Relaxed structures from a DFT study of these cases:
- a Si vacancy with added H near the interface of HfO2 on Si(001)
- a Si vacancy near the interface of HfO2 on Si(001)

They can include metastable forms and reference structures, such as a clean host or a free molecule. Learned potentials proposed many of the starting structures, and made any amorphous part.

A periodic cell (H5Hf39O90Si103, charge -2, net moment 1 μB), relaxed in HSE06:
237
Lattice="10.8885 0 0 0 10.8885 0 -0.3885 -0.5417 31.6355" pbc="T T T"
O 1.36 9.351 0.175
O 1.202 4.139 0.304
Si 7.655 8.393 0.405
Si 0.183 10.471 0.407
Si 5.419 10.746 0.482
Si 2.413 3.064 0.566
Si 5.853 4.964 0.741
Si -0.007 5.184 0.666
Si 2.42 8.228 0.72
Si 7.468 3.177 0.785
Si 1.246 1.306 1.7
Si 9.352 9.474 1.713
Si 6.577 1.342 1.912
Si 3.995 4.094 1.94
Si 6.711 6.795 1.908
Si 3.958 9.516 1.899
Si 9.326 4.03 1.958
Si 1.159 6.745 1.982
Si 8.05 -0.028 3.149
Si 2.568 0.014 3.199
Si 10.744 2.598 3.171
Si 5.3 8.123 3.247
Si 10.647 8.145 3.221
Si 5.234 2.661 3.315
Si 2.606 5.434 3.284
Si 8.064 5.474 3.317
Si 1.175 9.516 4.541
Si 9.38 1.298 4.575
Si 1.215 4.008 4.55
Si 6.643 4.064 4.598
Si 3.93 6.797 4.639
Si 6.687 9.508 4.552
Si 3.89 1.315 4.653
Si 9.399 6.801 4.677
Si 5.307 -0.048 5.938
Si 8.017 2.681 5.928
Si 10.776 5.39 5.945
Si 2.534 8.156 5.936
Si 10.719 -0.047 5.951
Si 2.542 2.689 5.981
Si 5.284 5.412 5.978
Si 8.004 8.162 5.972
Si 1.179 1.321 7.311
Si 6.655 1.322 7.313
Si 3.918 4.048 7.342
Si 9.386 4.041 7.282
Si 1.22 6.762 7.329
Si 6.649 6.79 7.314
Si 3.923 9.49 7.285
Si 9.366 9.497 7.344
Si 2.559 -0.043 8.633
Si 8.031 5.415 8.627
Si 8.004 -0.033 8.706
Si 5.289 2.673 8.685
Si 10.723 2.689 8.665
Si 2.57 5.412 8.716
Si 5.267 8.133 8.661
Si 10.725 8.116 8.685
Si 3.889 1.292 10.018
Si 9.372 1.352 10.043
Si 6.687 4.07 9.99
Si 9.368 6.74 10.044
Si 1.222 9.485 10.017
Si 6.598 9.493 10.047
Si 1.196 4.021 10.057
Si 3.958 6.77 10.059
Si -0.123 -0.014 11.363
Si 5.256 -0.006 11.419
Si 2.583 2.67 11.412
Si 7.972 2.687 11.385
Si 5.291 5.345 11.386
Si 10.731 5.381 11.424
Si 2.584 8.139 11.393
Si 7.945 8.076 11.367
Si 9.309 9.521 12.598
Si 6.345 1.632 12.715
Si 4.149 3.804 12.748
Si 1.289 6.713 12.739
Si 1.231 1.305 12.811
Si 9.355 4.022 12.795
Si 6.618 6.698 12.795
Si 3.887 9.504 12.81
Si 7.848 0.132 13.738
Si 10.695 8.14 13.925
Si 2.76 5.261 14.042
Si 5.226 8.065 14.13
Si -0.115 2.702 14.171
Si 8.01 5.367 14.205
Si 2.59 -0.001 14.259
H 5.588 3.555 14.751
Si 6.664 9.607 15.136
Si 9.202 1.288 15.247
Si 9.49 6.766 15.372
Si 1.124 9.408 15.383
Si 4.053 1.34 15.519
Si 1.375 4.041 15.511
Si 3.929 6.663 15.596
Si 6.636 4.087 15.679
Si 8.123 8.347 16.385
Si 10.324 10.588 16.507
Si 1.99 7.59 16.584
Si 5.5 -0.017 16.736
Si 7.648 2.24 16.747
Si 0.359 5.837 16.655
Si 2.994 2.895 16.889
Si 5.168 5.215 17.136
O 9.18 9.485 17.186
O 7.017 7.664 17.328
O 6.639 1.058 17.35
O 4.086 4.001 17.633
H 8.378 2.787 17.921
O 10.592 0.432 17.978
H 2.204 7.999 17.993
O 5.05 9.858 18.011
O -0.034 5.416 18.177
O 2.414 2.402 18.377
O 5.728 5.809 18.572
Hf 5.983 8.025 18.994
Hf 9.219 10.245 19.259
Hf 0.989 1.405 19.404
O 7.714 8.998 19.419
O 1.673 10.315 19.523
O 3.901 7.914 19.589
Hf 3.679 10.011 19.679
O 10.566 2.847 19.766
O 8.074 0.896 19.887
Hf 10.106 4.872 19.912
O 8.576 6.176 19.854
O 4.297 1.083 19.967
O 5.936 3.034 20.041
Hf 3.891 3.195 20.096
O 10.108 8.772 20.274
Hf 6.808 4.997 20.428
O 2.462 4.594 20.475
O 8.484 3.793 20.593
O 5.468 9.772 20.649
O 10.481 0.395 20.75
Hf 6.225 0.951 20.754
O 6.515 7.169 20.754
O 2.045 1.985 21.049
O 4.796 5.095 21.038
Hf 3.326 6.636 21.116
Hf 8.382 7.871 21.159
Hf 9.205 2.037 21.326
Hf 0.838 9.595 21.444
O 0.315 5.276 21.521
O 1.491 7.657 21.567
O 2.917 10.1 21.621
O 7.61 9.889 21.902
O 7.322 1.964 22.165
O 3.984 2.929 22.193
Hf 1.655 3.81 22.249
O 4.394 7.686 22.327
O 9.114 6.356 22.423
O -0.24 2.823 22.545
O 6.877 4.959 22.481
O 5.246 0.534 22.64
Hf 3.204 0.914 22.68
Hf 5.692 9.116 22.72
O 10.143 8.729 22.816
O 3.014 5.452 22.923
Hf 0.136 6.765 22.975
Hf 4.988 4.536 23.182
O 1.021 -0.278 23.275
O 7.396 7.968 23.265
O 9.197 0.773 23.417
O 2.021 2.25 23.656
Hf 8.602 9.757 23.706
O 0.845 5.051 24.048
Hf 7.807 6.016 24.008
Hf 0.193 1.481 24.063
Hf 6.776 1.502 24.063
O 1.613 7.73 24.336
O 5.952 3.244 24.358
O 6.64 10.371 24.421
O 3.3 -0.237 24.453
O 5.706 5.99 24.511
O 4.959 8.585 24.749
O 9.915 6.654 24.835
Hf 2.596 5.994 24.925
O 3.642 4.244 25.078
O 8.527 4.418 25.213
Hf 1.65 9.601 25.206
O 0.224 2.858 25.526
O 5.122 1.353 25.6
O 8.825 9.607 25.703
O 0.732 0.416 25.783
O 7.959 1.514 25.772
Hf 10.493 4.803 25.752
Hf 4.792 10.283 25.848
O 7.633 7.028 25.856
Hf 5.658 7.256 26.092
Hf 4.359 3.002 26.394
O 1.394 5.644 26.53
O 3.638 6.82 26.486
Hf 9.4 7.773 26.554
O 0.325 8.733 26.699
O 3.056 9.49 26.739
Hf 7.787 3.285 26.852
O 5.925 4.172 26.898
O 6.209 9.195 27.044
Hf 8.001 -0.129 27.305
Hf 0.471 1.826 27.341
O 2.495 2.691 27.343
O 9.768 3.385 27.351
O 9.894 5.993 27.508
O 4.495 0.317 27.936
O 9.82 0.488 27.854
O 7.121 1.707 28.046
Hf 2.302 6.628 28.095
O 6.074 6.734 28.129
O 8.899 8.895 28.209
O 1.43 0.209 28.537
O 7.816 4.337 28.733
O 3.656 5.271 28.689
Hf -0.079 9.716 28.673
Hf 3.108 9.911 28.718
O 4.719 2.942 28.768
Hf 5.834 4.878 28.885
O 1.64 8.434 28.944
Hf 10.074 4.619 29.017
O 0.516 2.963 29.083
O 6.943 -0.447 29.168
Hf 2.489 3.599 29.167
O 1.188 5.341 29.179
Hf 6.367 8.485 29.183
Hf 5.632 1.156 29.278
O 4.399 8.517 29.302
O 7.486 7.378 30.509
O 10.24 10.216 30.52
O 4.539 0.061 30.728
O 2.757 2.423 30.754
O 5.39 4.828 30.81
H 7.287 2.283 30.945
O 9.788 5.09 30.922
H 2.674 7.004 31.198
O 6.128 9.046 31.626

A periodic cell (H5Hf39O90Si103, charge -1), relaxed in HSE06:
237
Lattice="10.8885 0 0 0 10.8885 0 -0.3885 -0.5417 31.6355" pbc="T T T"
O 6.518 9.599 0.01
O 1.353 9.355 0.178
O 1.192 4.138 0.313
Si 7.652 8.401 0.403
Si 0.177 10.477 0.4
Si 5.415 10.754 0.478
Si 2.409 3.067 0.558
Si 5.849 4.968 0.735
Si 10.875 5.189 0.66
Si 2.417 8.233 0.708
Si 7.467 3.185 0.78
Si 1.241 1.31 1.691
Si 9.349 9.479 1.708
Si 6.571 1.352 1.905
Si 3.993 4.095 1.932
Si 6.706 6.8 1.901
Si 3.953 9.521 1.889
Si 9.319 4.037 1.954
Si 1.157 6.749 1.971
Si 8.042 -0.021 3.135
Si 2.561 0.017 3.187
Si 10.739 2.602 3.158
Si 5.293 8.128 3.234
Si 10.644 8.148 3.208
Si 5.228 2.665 3.312
Si 2.603 5.436 3.268
Si 8.057 5.48 3.308
Si 1.21 4.012 4.532
Si 1.168 9.518 4.525
Si 6.679 9.515 4.533
Si 3.88 1.314 4.643
Si 9.37 1.304 4.557
Si 6.639 4.071 4.588
Si 3.924 6.799 4.62
Si 9.394 6.807 4.665
Si 5.296 -0.051 5.925
Si 10.706 -0.045 5.927
Si 8.016 2.689 5.914
Si 10.776 5.394 5.925
Si 2.525 8.154 5.915
Si 7.997 8.173 5.949
Si 2.528 2.69 5.966
Si 5.277 5.419 5.96
Si 1.155 1.32 7.291
Si 6.648 1.326 7.287
Si 9.391 4.049 7.265
Si 3.909 4.051 7.314
Si 1.212 6.767 7.31
Si 6.643 6.804 7.288
Si 3.909 9.48 7.268
Si 9.36 9.501 7.324
Si 2.524 -0.062 8.597
Si 8.045 5.446 8.587
Si 5.254 8.127 8.649
Si 7.994 -0.028 8.678
Si 5.28 2.678 8.652
Si 10.71 2.689 8.661
Si 2.563 5.409 8.69
Si 10.718 8.121 8.667
Si 3.86 1.28 9.949
Si 6.696 4.098 9.919
Si 9.351 1.345 10.034
Si 1.195 4.026 10.038
Si 3.937 6.76 10.046
Si 9.368 6.756 10.033
Si 1.2 9.484 10.012
Si 6.596 9.496 10.015
Si 7.976 2.755 11.341
Si 5.337 5.357 11.349
Si 5.202 -0.021 11.354
Si 10.743 -0.009 11.366
Si 2.568 2.626 11.374
Si 10.732 5.382 11.403
Si 2.571 8.134 11.38
Si 7.935 8.097 11.351
Si 6.28 1.683 12.565
Si 4.213 3.737 12.637
Si 9.256 9.561 12.599
Si 1.309 6.678 12.719
Si 1.212 1.309 12.813
Si 9.36 4.042 12.79
Si 6.622 6.72 12.784
Si 3.876 9.503 12.788
Si 7.77 0.221 13.78
Si 10.66 8.114 13.908
Si 2.832 5.201 14.063
Si 5.22 8.083 14.11
Si 2.547 -0.041 14.229
Si -0.124 2.717 14.173
Si 8 5.377 14.184
H 5.585 3.51 14.85
Si 6.623 9.64 15.141
Si 9.188 1.324 15.272
Si 1.085 9.392 15.344
Si 9.457 6.772 15.371
Si 1.37 4.051 15.507
Si 3.943 6.684 15.581
Si 6.654 4.131 15.692
Si 3.342 0.786 16.288
Si 8.101 8.372 16.387
Si 10.321 10.596 16.51
Si 0.342 5.851 16.646
Si 1.983 7.599 16.555
Si 5.465 -0.041 16.788
Si 7.635 2.281 16.771
Si 2.948 2.973 16.97
Si 5.194 5.271 17.131
O 9.169 9.495 17.17
O 6.543 1.137 17.267
O 6.998 7.665 17.303
O 4.12 4.05 17.543
O 10.582 0.432 17.972
H 8.334 2.784 17.977
H 2.234 8.006 17.957
O 5.177 9.811 18.057
O -0.038 5.404 18.154
O 2.385 2.656 18.503
O 5.735 5.827 18.574
Hf 5.998 8.019 19.022
Hf 9.233 10.242 19.278
Hf 1.024 1.41 19.389
O 7.745 8.969 19.414
O 1.652 10.309 19.55
O 3.903 7.919 19.582
Hf 3.674 10.025 19.65
O 10.565 2.826 19.751
O 8.058 0.884 19.867
O 4.298 1.093 19.921
Hf 10.108 4.856 19.912
O 8.582 6.161 19.855
O 5.936 3.042 20.045
Hf 3.888 3.217 20.16
O 10.124 8.766 20.285
O 2.466 4.634 20.521
Hf 6.821 4.989 20.458
O 8.494 3.782 20.6
O 5.467 9.777 20.645
O 10.484 0.399 20.74
Hf 6.214 0.951 20.753
O 6.527 7.164 20.781
O 2.047 1.988 21.058
O 4.804 5.096 21.055
Hf 3.326 6.646 21.128
Hf 8.394 7.872 21.174
Hf 9.211 2.021 21.33
Hf 0.852 9.597 21.447
O 0.298 5.275 21.523
O 1.497 7.656 21.577
O 2.935 10.104 21.603
O 7.625 9.877 21.892
O 7.321 1.953 22.164
O 3.985 2.924 22.219
Hf 1.643 3.823 22.274
O 4.4 7.692 22.335
O 9.112 6.357 22.431
O -0.244 2.825 22.544
O 6.885 4.943 22.5
O 5.236 0.533 22.637
Hf 3.188 0.901 22.699
Hf 5.696 9.119 22.717
O 10.15 8.733 22.828
O 3.021 5.465 22.939
Hf 0.135 6.77 22.981
Hf 4.987 4.545 23.203
O 1.046 -0.258 23.264
O 7.402 7.974 23.277
O 9.208 0.769 23.403
O 2.016 2.259 23.668
Hf 8.603 9.759 23.712
O 0.845 5.053 24.049
Hf 7.812 6.021 24.018
Hf 0.191 1.484 24.067
Hf 6.767 1.505 24.064
O 1.608 7.736 24.343
O 5.944 3.247 24.381
O 6.644 10.375 24.413
O 3.297 -0.242 24.464
O 5.71 5.995 24.516
O 9.915 6.656 24.841
O 4.962 8.589 24.752
Hf 2.596 6.004 24.934
O 3.642 4.253 25.081
O 8.528 4.42 25.217
Hf 1.648 9.6 25.218
O 0.222 2.86 25.53
O 5.119 1.347 25.597
O 8.829 9.609 25.707
O 0.722 0.413 25.782
O 7.96 1.516 25.766
Hf 10.494 4.804 25.756
O 7.633 7.028 25.866
Hf 4.79 10.281 25.854
Hf 5.658 7.26 26.095
Hf 4.365 3.004 26.385
O 1.393 5.646 26.534
O 3.638 6.828 26.492
Hf 9.398 7.773 26.56
O 0.326 8.732 26.713
O 3.054 9.489 26.746
Hf 7.786 3.288 26.85
O 5.924 4.176 26.901
O 6.214 9.199 27.046
Hf 8.003 -0.125 27.305
Hf 0.472 1.827 27.343
O 2.498 2.692 27.338
O 9.766 3.385 27.354
O 9.894 5.993 27.511
O 4.494 0.318 27.937
O 9.82 0.49 27.857
O 7.116 1.709 28.039
Hf 2.298 6.632 28.099
O 6.073 6.737 28.13
O 8.895 8.897 28.213
O 1.429 0.211 28.538
O 7.813 4.337 28.735
O 3.656 5.277 28.69
Hf -0.079 9.718 28.671
Hf 3.107 9.913 28.725
O 4.718 2.946 28.771
Hf 5.835 4.881 28.882
Hf 10.075 4.618 29.016
O 1.643 8.438 28.957
O 0.519 2.966 29.082
O 6.944 -0.441 29.173
Hf 2.493 3.602 29.158
O 1.187 5.343 29.185
Hf 6.373 8.49 29.173
Hf 5.63 1.159 29.272
O 4.409 8.528 29.311
O 7.484 7.386 30.511
O 10.233 10.224 30.519
O 4.532 0.069 30.73
O 2.755 2.429 30.753
O 5.382 4.835 30.81
H 7.301 2.289 30.946
O 9.781 5.095 30.922
H 2.677 7.011 31.189

A periodic cell (H5Hf39O90Si103, charge -3), relaxed in HSE06:
237
Lattice="10.8885 0 0 0 10.8885 0 -0.3885 -0.5417 31.6355" pbc="T T T"
O 6.552 9.615 0.024
O 1.388 9.368 0.167
O 1.217 4.153 0.3
Si 7.671 8.403 0.414
Si 0.197 10.474 0.407
Si 5.478 10.784 0.534
Si 2.416 3.064 0.574
Si 5.87 4.962 0.743
Si 0.003 5.192 0.666
Si 2.448 8.248 0.72
Si 7.493 3.181 0.803
Si 1.251 1.311 1.71
Si 9.375 9.473 1.723
Si 4.009 4.093 1.94
Si 6.722 6.8 1.91
Si 3.984 9.537 1.905
Si 6.625 1.359 1.967
Si 9.345 4.041 1.972
Si 1.18 6.757 1.975
Si 2.583 0.021 3.207
Si 8.087 -0.029 3.18
Si 10.757 2.605 3.187
Si 10.669 8.147 3.229
Si 5.247 2.673 3.332
Si 2.62 5.441 3.284
Si 8.075 5.483 3.324
Si 5.314 8.132 3.255
Si 1.191 9.521 4.549
Si 9.406 1.303 4.601
Si 1.23 4.018 4.561
Si 6.653 4.076 4.607
Si 3.943 6.804 4.646
Si 6.705 9.509 4.566
Si 3.903 1.323 4.662
Si 9.413 6.807 4.686
Si 5.322 -0.041 5.946
Si 8.022 2.685 5.933
Si 2.548 8.164 5.948
Si 10.747 -0.043 5.971
Si 2.558 2.698 5.991
Si 5.295 5.419 5.988
Si 10.784 5.394 5.958
Si 8.018 8.161 5.988
Si 1.204 1.329 7.329
Si 6.666 1.327 7.327
Si 9.384 4.04 7.287
Si 1.233 6.766 7.338
Si 6.659 6.788 7.329
Si 3.939 9.502 7.296
Si 3.933 4.054 7.355
Si 9.382 9.501 7.354
Si 8.024 5.398 8.648
Si 2.596 -0.02 8.661
Si 8.017 -0.032 8.714
Si 5.3 2.678 8.706
Si 10.723 2.688 8.659
Si 2.579 5.415 8.727
Si 5.274 8.134 8.665
Si 10.739 8.12 8.695
Si 1.191 4.012 10.045
Si 6.683 4.058 10.036
Si 9.371 6.735 10.038
Si 1.246 9.499 10.017
Si 6.595 9.501 10.046
Si 3.916 1.318 10.07
Si 9.383 1.357 10.051
Si 3.974 6.77 10.071
Si 7.942 8.07 11.347
Si -0.099 -0.01 11.366
Si 2.59 2.724 11.431
Si 7.976 2.655 11.414
Si 5.255 5.322 11.423
Si 10.741 5.382 11.412
Si 2.6 8.154 11.395
Si 5.319 0.025 11.452
Si 9.354 9.47 12.567
Si 1.28 6.734 12.726
Si 1.248 1.331 12.815
Si 6.438 1.581 12.827
Si 4.09 3.841 12.837
Si 9.371 4.017 12.782
Si 6.613 6.697 12.78
Si 3.924 9.52 12.802
Si 7.945 0.062 13.69
Si 10.679 8.096 13.895
Si 2.719 5.338 14.011
Si 5.239 8.072 14.13
Si 2.57 -0.034 14.247
Si -0.106 2.712 14.18
Si 8.001 5.353 14.171
H 5.503 3.589 14.775
Si 6.682 9.626 15.111
Si 9.213 1.275 15.229
Si 1.093 9.382 15.332
Si 9.467 6.753 15.351
Si 1.381 4.085 15.491
Si 6.629 4.092 15.646
Si 3.925 6.689 15.595
Si 3.327 0.745 16.365
Si 8.119 8.349 16.375
Si 10.336 10.589 16.491
Si 0.35 5.857 16.644
Si 1.983 7.614 16.581
Si 5.496 -0.053 16.748
Si 7.637 2.252 16.694
Si 2.958 2.982 16.949
Si 5.208 5.248 17.114
O 9.186 9.482 17.177
O 6.556 1.121 17.271
O 7.052 7.628 17.332
O 4.138 4.028 17.604
H 8.366 2.751 17.891
O 10.587 0.424 17.971
H 2.163 8.061 17.985
O 5.21 9.788 18.035
O -0.046 5.434 18.167
O 2.351 2.693 18.488
O 5.747 5.814 18.575
Hf 6.006 8.014 18.987
Hf 9.234 10.231 19.248
Hf 1.026 1.398 19.335
O 7.74 8.971 19.424
O 1.641 10.298 19.549
O 3.901 7.924 19.575
Hf 3.672 10.035 19.579
O 10.57 2.825 19.739
O 8.055 0.873 19.848
O 4.276 1.108 19.903
Hf 10.105 4.857 19.887
O 8.578 6.17 19.864
O 5.922 3.046 20.036
Hf 3.868 3.235 20.088
O 10.121 8.761 20.279
Hf 6.806 5.002 20.418
O 8.476 3.779 20.545
O 2.454 4.648 20.503
O 5.45 9.803 20.625
O 10.48 0.396 20.727
Hf 6.204 0.973 20.712
O 6.514 7.181 20.778
O 2.035 1.994 21.031
O 4.793 5.108 21.033
Hf 3.319 6.652 21.1
Hf 8.387 7.869 21.16
Hf 9.212 2.027 21.273
Hf 0.852 9.598 21.419
O 0.284 5.267 21.516
O 1.486 7.652 21.572
O 2.932 10.117 21.576
O 7.607 9.87 21.897
O 7.334 1.955 22.126
O 3.964 2.941 22.183
Hf 1.639 3.812 22.242
O 4.382 7.693 22.324
O 9.102 6.352 22.436
O -0.26 2.812 22.528
O 6.873 4.962 22.471
O 5.242 0.563 22.612
Hf 3.196 0.92 22.645
Hf 5.681 9.12 22.676
O 10.127 8.72 22.826
O 3.012 5.454 22.93
Hf 0.124 6.761 22.969
Hf 4.984 4.535 23.169
O 1.016 -0.285 23.259
O 7.378 7.967 23.282
O 9.175 0.762 23.43
O 2.005 2.244 23.641
Hf 8.586 9.742 23.703
Hf 0.177 1.475 24.042
Hf 6.783 1.504 24.02
O 0.831 5.042 24.04
Hf 7.786 6.017 24.003
O 5.983 3.247 24.316
O 1.603 7.715 24.337
O 3.292 -0.242 24.425
O 6.605 10.378 24.407
O 5.681 5.985 24.509
O 4.946 8.577 24.736
O 9.901 6.647 24.838
Hf 2.588 5.973 24.916
O 3.633 4.22 25.085
O 8.508 4.414 25.204
Hf 1.636 9.598 25.168
O 0.197 2.846 25.513
O 5.1 1.372 25.582
Hf 10.47 4.793 25.742
O 8.787 9.594 25.703
O 0.718 0.409 25.768
O 7.933 1.505 25.768
Hf 4.797 10.289 25.804
O 7.608 7.008 25.871
Hf 5.632 7.257 26.085
Hf 4.321 2.981 26.418
O 1.376 5.611 26.52
O 3.616 6.803 26.49
Hf 9.38 7.765 26.548
O 0.3 8.735 26.68
O 3.052 9.47 26.691
Hf 7.754 3.28 26.831
O 5.893 4.163 26.892
O 6.187 9.199 27.035
Hf 7.975 -0.125 27.292
Hf 0.44 1.816 27.326
O 9.738 3.373 27.339
O 2.454 2.678 27.35
O 9.882 5.984 27.505
O 9.8 0.473 27.848
O 4.466 0.326 27.927
O 7.109 1.715 28.045
Hf 2.257 6.592 28.081
O 6.024 6.744 28.14
O 8.88 8.881 28.21
O 1.408 0.193 28.518
Hf 3.074 9.889 28.64
O 7.792 4.345 28.718
O 3.62 5.259 28.703
Hf -0.106 9.703 28.664
O 4.688 2.94 28.761
Hf 5.805 4.876 28.876
O 1.623 8.407 28.911
Hf 10.032 4.602 29.012
O 0.475 2.942 29.08
O 6.935 -0.442 29.151
Hf 2.446 3.581 29.177
O 1.15 5.318 29.179
Hf 6.363 8.495 29.185
Hf 5.612 1.155 29.274
O 4.407 8.6 29.353
O 7.482 7.391 30.513
O 10.242 10.204 30.519
O 4.643 0.164 30.814
O 2.737 2.403 30.752
O 5.401 4.816 30.807
O 9.78 5.076 30.922
H 7.313 2.272 30.968
H 2.702 7.024 31.197

A periodic cell (H5Hf39O90Si103, charge -3), relaxed in HSE06:
237
Lattice="10.8885 0 0 0 10.8885 0 -0.3885 -0.5417 31.6355" pbc="T T T"
O 1.357 9.346 0.175
O 1.199 4.136 0.295
Si 7.649 8.388 0.403
Si 0.181 10.469 0.408
Si 5.402 10.732 0.472
Si 2.412 3.064 0.566
Si 5.848 4.963 0.742
Si -0.009 5.18 0.667
Si 2.415 8.223 0.725
Si 7.461 3.173 0.783
Si 1.244 1.304 1.702
Si 9.346 9.471 1.711
Si 6.567 1.333 1.9
Si 3.989 4.095 1.942
Si 6.708 6.792 1.911
Si 3.953 9.509 1.905
Si 9.322 4.024 1.957
Si 1.154 6.739 1.987
Si 8.043 -0.033 3.15
Si 2.566 0.011 3.204
Si 10.741 2.595 3.176
Si 10.642 8.142 3.224
Si 5.229 2.656 3.309
Si 2.601 5.432 3.293
Si 8.062 5.469 3.319
Si 5.298 8.119 3.255
Si 1.172 9.512 4.547
Si 9.377 1.293 4.58
Si 1.211 4.004 4.561
Si 6.637 4.058 4.596
Si 3.927 6.794 4.65
Si 6.686 9.502 4.56
Si 3.892 1.312 4.654
Si 9.397 6.796 4.683
Si 5.308 -0.049 5.945
Si 8.009 2.676 5.93
Si 2.533 8.157 5.949
Si 10.721 -0.049 5.961
Si 2.547 2.686 5.986
Si 5.282 5.404 5.985
Si 10.77 5.386 5.958
Si 8.002 8.152 5.984
Si 1.188 1.32 7.321
Si 6.655 1.318 7.326
Si 9.372 4.032 7.287
Si 1.221 6.757 7.339
Si 6.645 6.778 7.329
Si 3.927 9.494 7.298
Si 3.92 4.042 7.356
Si 9.366 9.492 7.352
Si 2.581 -0.028 8.657
Si 8.007 -0.039 8.717
Si 5.291 2.668 8.708
Si 10.721 2.687 8.659
Si 2.572 5.409 8.729
Si 8.012 5.39 8.652
Si 5.267 8.129 8.671
Si 10.727 8.112 8.695
Si 9.382 1.352 10.045
Si 6.677 4.045 10.042
Si 9.362 6.726 10.043
Si 1.239 9.485 10.016
Si 3.906 1.306 10.069
Si 1.189 4.011 10.056
Si 3.973 6.756 10.076
Si 6.591 9.495 10.061
Si -0.107 -0.019 11.359
Si 7.971 2.636 11.418
Si 2.59 2.714 11.436
Si 5.249 5.307 11.433
Si 10.731 5.38 11.426
Si 2.596 8.141 11.396
Si 7.941 8.058 11.364
Si 5.307 0.022 11.466
Si 9.343 9.482 12.578
Si 1.27 6.741 12.742
Si 1.241 1.314 12.804
Si 6.401 1.61 12.841
Si 9.357 4.009 12.791
Si 6.611 6.679 12.795
Si 3.908 9.508 12.809
Si 4.093 3.819 12.86
Si 7.914 0.071 13.691
Si 10.698 8.14 13.925
Si 2.703 5.319 14.018
Si 5.233 8.057 14.137
Si 2.605 0.008 14.25
Si -0.108 2.7 14.174
Si 8.007 5.349 14.205
H 5.507 3.644 14.655
Si 6.689 9.6 15.119
Si 9.209 1.265 15.224
Si 9.494 6.754 15.365
Si 1.136 9.413 15.377
Si 4.07 1.354 15.514
Si 1.379 4.054 15.509
Si 6.596 4.045 15.631
Si 3.92 6.661 15.599
Si 8.135 8.339 16.374
Si 10.334 10.59 16.499
Si 1.992 7.598 16.594
Si 5.509 -0.026 16.719
Si 7.636 2.222 16.701
Si 0.364 5.84 16.657
Si 2.998 2.896 16.881
Si 5.174 5.197 17.123
O 9.191 9.482 17.189
O 7.042 7.654 17.335
O 6.649 1.04 17.353
O 4.088 3.993 17.667
H 8.371 2.786 17.87
O 10.594 0.434 17.981
H 2.178 8.027 18.003
O 5.063 9.845 18.01
O -0.034 5.433 18.188
O 2.409 2.411 18.381
O 5.742 5.799 18.565
Hf 5.988 8.02 18.973
Hf 9.215 10.245 19.246
Hf 0.985 1.405 19.391
O 7.71 9.001 19.422
O 1.678 10.32 19.524
O 3.906 7.916 19.59
Hf 3.687 10.013 19.665
O 10.569 2.853 19.77
O 8.073 0.898 19.889
Hf 10.107 4.877 19.907
O 8.577 6.182 19.859
O 4.29 1.089 19.963
O 5.929 3.037 20.043
Hf 3.881 3.203 20.057
O 10.106 8.778 20.273
Hf 6.803 5.004 20.412
O 2.46 4.601 20.47
O 8.478 3.795 20.579
O 10.481 0.399 20.748
Hf 6.221 0.969 20.746
O 6.512 7.175 20.749
O 5.464 9.789 20.655
O 2.041 1.989 21.045
O 4.795 5.106 21.031
Hf 3.329 6.643 21.11
Hf 8.378 7.873 21.152
Hf 9.206 2.043 21.314
Hf 0.841 9.602 21.436
O 0.316 5.278 21.522
O 1.49 7.662 21.566
O 2.919 10.105 21.616
O 7.61 9.888 21.907
O 7.326 1.972 22.164
O 3.976 2.94 22.18
Hf 1.66 3.81 22.239
O 4.393 7.692 22.328
O 9.115 6.359 22.426
O -0.24 2.824 22.545
O 6.875 4.961 22.476
O 5.249 0.551 22.64
Hf 3.207 0.924 22.663
Hf 5.691 9.123 22.713
O 10.144 8.731 22.818
O 3.015 5.458 22.92
Hf 0.138 6.769 22.971
Hf 4.985 4.537 23.167
O 1.021 -0.275 23.273
O 7.391 7.967 23.266
O 9.195 0.774 23.425
O 2.025 2.251 23.653
Hf 8.603 9.756 23.704
O 0.848 5.055 24.049
Hf 7.805 6.016 24.002
Hf 0.195 1.484 24.057
Hf 6.778 1.503 24.058
O 1.617 7.735 24.336
O 3.305 -0.235 24.447
O 5.939 3.241 24.354
O 6.638 10.374 24.418
O 5.705 5.987 24.511
O 9.92 6.656 24.836
O 4.96 8.585 24.751
Hf 2.598 5.998 24.921
O 3.639 4.247 25.074
O 8.529 4.419 25.215
Hf 1.657 9.607 25.201
O 0.227 2.86 25.524
O 5.126 1.352 25.606
O 8.821 9.608 25.704
O 0.736 0.42 25.781
O 7.956 1.515 25.776
Hf 10.498 4.808 25.75
Hf 4.791 10.283 25.848
O 7.636 7.028 25.853
Hf 5.662 7.256 26.088
Hf 4.366 3.006 26.382
O 1.399 5.651 26.532
O 3.643 6.823 26.484
Hf 9.403 7.775 26.552
O 0.326 8.738 26.697
O 3.056 9.5 26.742
Hf 7.794 3.283 26.855
O 5.931 4.167 26.898
O 6.213 9.195 27.046
Hf 8.002 -0.132 27.307
Hf 0.477 1.827 27.337
O 2.504 2.691 27.34
O 9.774 3.387 27.352
O 9.897 5.996 27.509
O 4.503 0.315 27.941
O 9.824 0.491 27.851
O 7.126 1.704 28.054
Hf 2.316 6.635 28.096
O 6.083 6.73 28.125
O 8.904 8.898 28.208
O 1.435 0.212 28.535
O 7.821 4.334 28.734
O 3.665 5.27 28.684
Hf -0.073 9.719 28.67
Hf 3.116 9.916 28.733
O 4.727 2.94 28.775
Hf 5.841 4.875 28.887
O 1.642 8.439 28.945
Hf 10.086 4.622 29.017
O 0.525 2.966 29.079
O 6.943 -0.453 29.175
Hf 2.498 3.599 29.165
O 1.198 5.345 29.177
Hf 6.361 8.48 29.183
Hf 5.637 1.155 29.284
O 4.388 8.49 29.279
O 7.483 7.373 30.504
O 10.246 10.215 30.517
O 4.511 0.028 30.704
O 2.76 2.424 30.753
O 5.392 4.833 30.809
H 7.276 2.284 30.938
O 9.793 5.091 30.919
H 2.673 7.004 31.201
O 6.113 9.033 31.611
